First-principles data

According to GW (G₀W₀@PBE), wurtzite BeTe has a calculated energy band gap of 3.06 eV. In experiments on BeTe (F-43m), the band gap is 2.8 eV (indirect).